{"compound": "Cu2PS4", "space_group": "I-42m", "system": "(100) surface, 13.3 Å film", "method": "HSE06", "calculated E_g [eV]": 0.00}